Simulation summary

At the r²SCAN on r²SCAN+rVV10 geometries level, a surface Ti atom (bonded to 5 N, and to O of the adsorbate; 0.1 Å below the adsorbate-free surface's top heavy atom) beside intact adsorbed MeOH on bare TiN(100) (coverage 0.86 per nm²) shows a ground-state Bader charge of Ti of 1.87 e and a final-state Bader charge of Ti, including the core-hole charge of 1.49 e.
At the LDA level, wz-ZnO with a cation-site Ca concentration of 8.33% ((0001) film, +1% epitaxial strain, one Zn44Ca4O48 SQS supercell) (remark: not checked against measurements) shows a piezoelectrically stiffened longitudinal sound velocity along the c axis of 6.12 km s⁻¹.
At the optB86b-vdW on r²SCAN geometries level, a ruthenium interstitial (Ru_i) in hexagonal Ta2AlC (space group P6_3/mmc, no. 194) (remark: not checked against measurements) shows a Ru defect formation energy (reference: elemental bulk Ru) of 1.39 eV.
At the LC-ωPBE-D3(BJ)/SMD//B3LYP-D4 level, the aqueous cleavage of the Si-N bond of Si(NH2)2(OH)-NHSiH3 (a cluster model of silicon nitride) by water (helped by H2SO4) (3 further explicit waters, etchant at 1 mol/L, its parts already together, an alternative to the lowest path found, associative path) (remark: this method missed its lab check; ωB97M-V's Si-N barriers are far below those from measured etch rates) shows a Gibbs free energy barrier at 25 °C (largest rise from the reactants or any preceding minimum) of 46.7 kJ mol⁻¹.
At the r²SCAN + SOC + Boltzmann transport with a constant mean free path level, hexagonal YZnGa (space group P6_3/mmc, no. 194) (r2SCAN-optimized geometry) (remark: not checked against measurements) shows a relative resistivity change in a transverse magnetic field (orbital effect, averaged over three axes, B times mean free path of 100 T nm) of 2.4 %, a relative resistivity change in a transverse magnetic field (orbital effect, averaged over three axes, B times mean free path of 1000 T nm) of 55 %, a three-axis-averaged longitudinal orbital magnetoresistance at Bλ = 100 T·nm of 0.59 % and a three-axis-averaged longitudinal orbital magnetoresistance at Bλ = 1000 T·nm of 10 %.
At the r2SCAN level, a nitrogen interstitial (N_i) in alpha-tellurium(IV) oxide (remark: this charge state isn't settled) shows a r_min(N–O), charge state q = +3 of 1.25 angstrom, a r_min(N–O), charge state q = 0 of 1.28 angstrom and a r_min(N–Te), charge state q = -3 of 1.97 angstrom.
According to HSE06 on r²SCAN geometries, an O atom (of a hydroxyl; neighbours In at 2.12 Å (which has 6 O), In at 2.30 Å (6 O), In at 2.41 Å (4 O); H at 1.022 Å; 1.02 Å from the defect) at interstitial H (charge -1; as a hydroxyl; nearest metals Zn at 2.6 Å, In at 2.7 Å, In at 2.7 Å, In at 2.7 Å and In at 2.9 Å) in amorphous InGaZnO4 (cooled at 270 K/ps) (remark: such values missed their lab check; a learned potential made the glass; it may ionize in a larger cell; metals trap two of the electrons, and in HSE06 such forms are almost never as stable as charge +1) has a ¹⁷O QCC (C_Q) of -3.56 MHz and an EFG asymmetry parameter η of 0.45.
According to r²SCAN+rVV10, a top Hf atom (originally bonded to 6 F) carrying 1 Cl (the surface has 1 F fewer) on non-crystalline HfF4 (simulation cell with a 1.39 nm² cross-section parallel to the surface) (remark: one site of one small amorphous model) has a Hf Bader charge of 2.80 e, an outward displacement Δz of the hafnium atom of 0.00 angstrom, a minimum Hf-surface bond length of 2.06 angstrom and a CN of Hf to the surface (remaining bonds, excluding ligands) of 4.
At the PBEsol on r²SCAN+rVV10 geometries level, a vacancy of oxygen at the 180-degree domain wall on (100) in polar orthorhombic (Pca21) HfO2 (with the tetragonal pattern reversed and the polar layers in register, charge 0, defect at (0.25, 0.25, 0.25) of the non-polar parent's cell, 4-fold O site, one defect per 51 Å² of wall) (remark: not checked against measurements) shows a defect binding energy at the domain wall, where positive values favour binding of 0.104 eV and a magnitude of ΔE between the domains on either side of the wall of 0.000 eV.
According to r²SCAN+rVV10, the etch step (*O)3Si(OH) + HF(g) + H2O(g) → (*O)2SiF(OH) + *OH + H2O(g) (HF breaking the Si-O back bond, with H2O as the proton's relay) on α-cristobalite SiO2(101) with 4.9 ≡Si-OH per nm² (one OH per surface Si bearing it) (simulation cell with a 1.63 nm² cross-section parallel to the surface) (remark: this method missed its lab check on barriers) has an activation barrier relative to the adsorbed state of 1.08 eV, an energy of the transition state relative to the isolated reactants of -0.28 eV and a reverse activation energy from the adsorbed products of 0.31 eV.
At the r²SCAN+rVV10 level, layered hexagonal (held flat) GaN with B on 8.33% of the cation sites (clamped to the wurtzite phase's (0001) plane at +2% biaxial strain, one quasi-random Ga44B4N48 cell) (remark: not checked against measurements) shows an a-axis length of 3.188 angstrom and a c-axis lattice constant of 4.993 angstrom.
According to r2SCAN, diffusion of interstitial indium in sinoite (disilicon dinitride oxide) (path: the lowest for long-range travel along one line, charge +1) (remark: not checked against measurements) has a lowest principal component of the activation elastic dipole tensor, transition state minus the orientation average of the ground state (positive if the crystal expands) of -4.7 eV, a ΔP_2 (ΔP_1 ≤ ΔP_2 ≤ ΔP_3), principal values of the saddle-point elastic dipole minus the orientation-averaged ground-state dipole, positive = expansive of 0.2 eV and a maximum eigenvalue of the elastic dipole difference P_saddle − ⟨P_gs⟩, with ⟨ ⟩ the average over orientations (positive = expansive) of 8.7 eV.
According to RPBE + dilute-defect thermodynamics, a titanium vacancy (V_Ti) in tetragonal titanium trialuminide (space group I4/mmm, no. 139) (D0_22 structure) (remark: not checked against measurements) has an effective defect formation energy in the stoichiometric compound at low temperature of 1.27 eV.
At the r²SCAN-D4//ωB97X-D3(BJ) level, gaseous GaMe(NMe2)2 (name: bis(dimethylamido)(methyl)gallium) (remark: not checked against measurements; the ion is at best metastable) shows an electron affinity E(optimized neutral) − E(optimized anion) of 0.08 eV and a vertical photodetachment energy of the anion of 0.80 eV.
At the r²SCAN on r²SCAN+rVV10 geometries level, a C atom (bonded to O, and to N and Si of the surface) of intact adsorbed CO on pristine (0001) facet of β-phase Si3N4 (surface coverage 0.67 nm⁻²) (remark: the surface is metastable, as it has a lower form) shows a ground-state Bader charge of C of 0.91 e.
At the CCSD(T)//ωB97X-D3(BJ) level, Cl atom elimination from YOCl upon gas-phase electron capture to leave the YO⁻ anion (remark: not checked against measurements) shows a thermochemical reaction threshold ΔE(0 K) of 3.25 eV.
At the ωB97X-D3(BJ) level, gaseous Ge(dmamp)2 (name: bis(1-dimethylamino-2-methyl-2-propoxo)germanium) shows a Hirshfeld charge of the germanium atom of 0.21 e, a least positive Hirshfeld charge on one 1-dimethylamino-2-methyl-2-propoxo ligand of -0.13 e and a most positive Hirshfeld charge on one 1-dimethylamino-2-methyl-2-propoxo ligand of -0.09 e.
At the PBE0-D3(BJ)//ωB97X-D3(BJ) level, gaseous MoCl3(NMe2) (name: trichloro(dimethylamido)molybdenum) (remark: the singlet is spin-contaminated, so the true gap is probably about twice this) shows a relative electronic energy of the singlet (triplet = 0) of 0.28 eV.
According to PBEsol (partly with r²SCAN force constants) + T-matrix and Boltzmann transport, a carbon-for-nitrogen substitution (C_N) in aluminium nitride (charge state -1, free-carrier scattering neglected, defect concentration 1 × 10²⁰ cm⁻³) (remark: the same calculation in r2SCAN missed its lab check on dopants that give free carriers; the change in the bonds probably reaches beyond the atoms calculated) has a mean phonon-defect scattering rate at 2 THz (mass perturbation only) of 0.00070 ns⁻¹, a mean phonon-defect scattering rate at 3 THz (mass perturbation only) of 0.0035 ns⁻¹, a mean phonon-defect scattering rate at 4 THz (mass perturbation only) of 0.011 ns⁻¹, a mean phonon-defect scattering rate at 6 THz (mass perturbation only) of 0.066 ns⁻¹, a mean phonon-defect scattering rate at 8 THz (mass perturbation only) of 0.25 ns⁻¹ and a mean phonon-defect scattering rate at 12 THz (mass perturbation only) of 0.16 ns⁻¹.
According to r²SCAN+rVV10, the reaction Si-O + H2O → Si-OH + H-O of one molecule with one Si-O bond in non-crystalline La2Si2O7 (at one 1.62 Å bond picked for a low product, with the attacked Si bonded to 4 O, and the leaving O to 1 Si and 2 La at angles of 100° and 145° to the bond, at the transition state) (remark: a learned potential made the glass; other bonds change too; a higher saddle may lie on the way) has a partial-Hessian imaginary frequency (remaining host atoms fixed) of 137 cm-1, a d(Si–O) between the attacked and leaving atoms of 1.73 angstrom, a distance between the attacked Si and the O of the molecule of 2.35 angstrom, a distance between the O of the molecule and the transferred H of 1.93 angstrom and a d(O_leaving–H_transferred) of 0.98 angstrom.
According to HSE06 (partly with r²SCAN force constants) + T-matrix and Boltzmann transport, a phosphorus-for-nitrogen substitution (P_N) in cubic boron nitride (space group F-43m, no. 216) (charge-neutral) (remark: the same calculation in r2SCAN missed its lab check) has a critical defect concentration for a 10% drop in κ_L at room temperature of 1e+19 cm⁻³ and a critical defect concentration for a 50% drop in κ_L at room temperature of 2.1e+20 cm⁻³.
At the HISS level, a titanium interstitial (Ti_i) in germanium (net magnetization 2 μB (q = +2), 3 μB (q = +1)) (remark: such barriers missed their lab check, and real ones can be far lower) shows a Marcus barrier for electron capture in charge state +2 of 2.13 eV and a hole capture barrier from Marcus theory (initial charge state +1) of 0.36 eV.
At the r2SCAN level, an extra Ru atom in amorphous Y2Si2O7 (charge +2, mean over cells) (remark: not checked against measurements; a learned potential made the glass) shows an energy barrier to migrate 10 Å from the most stable site of 3.38 eV.
At the rev-vdW-DF2 level, the Ru(CH3C(CH)C(CH2)CH3) surface species on the (10-11) facet of Ru shows a Bader net charge Q_ads of -0.42 e, a work function change upon adsorption at one adsorbate per 0.93 nm² of -0.96 eV and a top harmonic vibrational frequency of the adsorbed species of 3060 cm-1.